DFT results

DFT-r2SCAN predicts that Au2Zn2Al (space group Cmc21) has a minimum gold–aluminum bond distance d_min of 2.57 Å and a minimum gold–zinc bond distance d_min of 2.63 Å.

DFT-r2SCAN gives CaNi2Si3 (space group No. 12) an occupation n_3d per Ni atom of 8.9, a DOS-weighted average of E − EF over occupied Ni 3d states of -2.68 eV, an occupation n_3p per Si atom of 3.1 and a DOS-weighted average of E − EF over occupied Si 3p states of -4.24 eV.

DFT-r2SCAN predicts that Sr3Ni2Rh7 (space group No. 166) has a Sr 4d partial density of states at the Fermi level per eV per Sr atom of 0.17, a Ni 3d partial density of states at the Fermi level per eV per Ni atom of 1.05 and a Rh 4d partial density of states at the Fermi level per eV per Rh atom of 0.96.

DFT-r2SCAN gives VMnIrAl (space group No. 216) an interband transition threshold of 0.84 eV, a solar absorptance αs (opaque) of 40 %, a visible light transmission (VLT) through a 10 nm film of 7 % and an average interband dielectric loss factor ε″ over the 800–2500 nm band of 7.9.

r²SCAN+U predicts that Na6NiF8 (space group No. 225) has a heat of formation of -2.85 eV/atom.

DFT-r2SCAN gives HgRhPuO6 (space group No. 163) a volume per atom of 13.3 Å³/atom.

DFT-r2SCAN predicts that YTiAu6 (space group No. 25) has a G-modulus of 39.3 GPa, a Young's modulus of 107 GPa, a Poisson ratio of 0.36, a mass density of 14.9 g/cm³, a B of 130 GPa and a universal anisotropy index A^U of 0.50.

DFT-HSE06 gives CrFe3Ir12 (space group No. 123) a theoretical band gap of 0.00 eV.

DFT-r2SCAN gives Sc3RuAl3Ge2 (space group No. 189) a resistivity × MFP, worst axis of 61.1 ×10⁻¹⁶ Ω m².

DFT-r2SCAN predicts that BiGaZrO5 (space group No. 15) has an electron effective mass mn* (density of states) of 1.9 m_0, an effective conduction band density of states (300 K) of 6.4e+19 cm⁻³, a splitting between the lowest and second-lowest conduction bands of 1.15 eV, an effective mass of holes of 1.0 m_0, a hole density-of-states effective mass of 1.2 m_0 and an effective density of states in the valence band at 300 K of 3.4e+19 cm⁻³.

r²SCAN+U shifted to the HSE06 gap predicts that MgNi4O8 (space group No. 166) has a refractive index for 589 nm light polarised normal to the c axis of 3.03 and a refractive index along the c axis at 589 nm of 2.47.

r²SCAN+U gives MnPtSbO6 (space group No. 7) an average spin moment per Mn atom including induced moments of 4 μ_B.

DFT-r2SCAN gives ZrNb4 (space group No. 12) an absorptive part of the interband relative permittivity at 3 eV of 17 and an absorptive part of the interband relative permittivity at 5 eV of 17.

DFT-r2SCAN gives V4C3As (space group No. 194) a minimum vanadium–carbon bond distance d_min of 2.02 Å and a minimum vanadium–arsenic bond distance d_min of 2.54 Å.

DFT-HSE06 gives YAm4O9 (space group No. 44) a theoretical band gap of 0.00 eV.

DFT-r2SCAN gives Ca2Pd3Sb4 (space group No. 139) a reflectivity for light of wavelength 450 nm of 34 %, a reflectivity for light of wavelength 550 nm of 51 %, a reflectivity for light of wavelength 633 nm of 62 % and a reflectivity for light of wavelength 650 nm of 63 %.

DFT-r2SCAN predicts that LaMgPd2Zn2 (space group P-3m1) has a G-modulus of 30.7 GPa, a Young's modulus of 82.3 GPa, a Poisson ratio of 0.34, a mass density of 7.23 g/cm³, a B of 84.8 GPa and a universal anisotropy index A^U of 0.33.

r²SCAN shifted to the HSE06 gap + spin-orbit coupling gives Li8N2Po (space group I41md) a refractive index for 589 nm light polarised normal to the c axis of 2.65 and a refractive index along the c axis at 589 nm of 2.63.

DFT-r2SCAN gives YSc2Ni4Si4 (space group No. 71) an elastic constant C11 of 253 GPa, an elastic constant C12 of 85.1 GPa, an elastic constant C13 of 91.7 GPa, an elastic constant C22 of 306 GPa, an elastic constant C23 of 54.9 GPa and an elastic constant C33 of 284 GPa.

DFT-r2SCAN predicts that CdAl3(BO3)4 (space group R32) has a D(EF) of 0.13 per eV per atom.

DFT-r2SCAN gives La2Pd4AgSb3 (space group No. 115) a reflectivity for light of wavelength 450 nm of 41 %, a reflectivity for light of wavelength 550 nm of 45 %, a reflectivity for light of wavelength 633 nm of 44 % and a reflectivity for light of wavelength 650 nm of 44 %.

r²SCAN+rVV10 gives copper(II) thiocyanate (space group No. 2) a convex hull distance ΔE_hull of 341 meV atom⁻¹, a cohesion energy of 4.81 eV/atom and a mass density of 2.55 g/cm³. In experiments on it, the density is 2.356 g/cm³.

DFT-r2SCAN gives Sr2LaY (space group No. 99) a La local moment of 0.06 μ_B and an Y local moment of 0.43 μ_B.

DFT-r2SCAN predicts that BaPd3Al2 (space group P6/mmm) has an optical absorption per unit volume of a small spherical particle in water between 400 and 700 nm of 31 μm²/μm³ and an optical absorption per unit volume of a small spherical particle in water between 700 and 1350 nm of 4.5 μm²/μm³.

DFT-r2SCAN predicts that La6Zn2C (space group No. 14) has an occupation n_2p per C atom of 3.0 and a DOS-weighted average of E − EF over occupied C 2p states of -2.18 eV.

DFT-r2SCAN gives Na4Pu3HfS8 (space group No. 166) a D(EF) of 0.50 per eV per atom.

r²SCAN shifted to the HSE06 gap predicts that MgScNpO6 (space group No. 163) has an energy at which direct absorption first reaches 1 per micrometre of 2.91 eV, a theoretical absorption threshold measured from the band-gap energy of 0.06 eV, an energy at which direct absorption first reaches 10 per micrometre of 3.98 eV, an α_direct at λ = 589 nm of 0.00 per μm and an ideal solar cell efficiency for a 0.5 μm thick absorber with direct absorption only of 5.4 %.

DFT-r2SCAN predicts that nickel hydrogencyanamide (space group No. 58) has an effective density of states in the valence band at 300 K of 7.3e+19 cm⁻³, an energy separation to the next valence band of the same spin of 0.00 eV and an energy offset to the valence-band maximum of the other spin channel of 0.47 eV.

r²SCAN+U+rVV10 gives VO(H2PO2)2·H2O (space group C2/c) an electron effective mass mn* (density of states) of 9.7 m_0, an effective conduction band density of states (300 K) of 7.5e+20 cm⁻³, an E(next same-spin CB) − E(lowest CB) of 0.00 eV, an energy offset to the CBM of the other spin channel of 0.75 eV, an effective mass of holes of 19 m_0 and a hole density-of-states effective mass of 11 m_0.

DFT-HSE06 gives Cr9(PO4)8 (space group No. 2) a theoretical direct gap Eg^dir of 0.07 eV.

r²SCAN+rVV10 predicts that Ba2CeZnSe5 (space group No. 36) has an effective electron mass in the a direction of 9.2 m_0.

DFT-r2SCAN gives MgScInS4 (space group No. 74) a pressure derivative of the band gap of 8.3 meV/GPa, a theoretical volumetric deformation potential of the energy gap of -0.63 eV, a theoretical aV (lowest direct gap) of -0.63 eV and a B of 76.3 GPa.